DFT results

Formula & Symmetry & Case & Theory & Remark & Largest on-site spin moment [μB] \\
\hline
tavorite-type LiPVO₄F & - & molybdenum on the vanadium site (site 1 of 2), 25% Mo substitution & DFT-PBEsol & doubtful: differences from other cells or methods may come from unequal k-meshes, smearings or other settings & 1.750 \\
Mg₂Cu₂HfSiO₈ & #12 & - & DFT-HSE06 & - & 0.769 \\